Crystal  System  Method  Remark  Result
Ti atom dissolved interstitially in amorphous WN  optimized from starting points in the largest free-volume pockets, avg. over sites  DFT (r2SCAN)  this method missed its lab check; a learned potential made the glass; single hops understate the barrier to diffusion  barrier of the easiest single hop 1.48 eV; solution energy at the easiest hop's saddle (against bulk Ti) -0.86 eV
transition state of the gas-phase reaction Al(CH3CH(CH3)O)(CH3)2 + Si(O)(OSiH3)3 → Al(CH3CH(CH2)O)(CH3)2 + Si(OH)(OSiH3)3  doublet path; second reactant: a molecular model of a non-bridging oxygen, which is an Si-O radical; surface modeled: silica  ωB97X-D3(BJ)  -  magnitude of the imaginary frequency 1203 cm-1; Al-O distance (additional bond between the two reactants) 1.86 Å; Al-O Mayer bond order (additional bond between the two reactants) 0.65; total Hirshfeld charge on the first reactant's atoms 0.17 e; net spin population on the first reactant's atoms 0.81